Simulation summary

The removal of one surface atom as SiCl2(g) on H-terminated Si(110) (one H per top Si atom) with 4.8 H per nm² replaced by Cl (1.25 nm² surface cell) was studied in r²SCAN+rVV10 (remark: not checked against measurements; an upper bound), where its energy of removal at the most favourable site found, using surface ligands where any are needed equals 5.21 eV.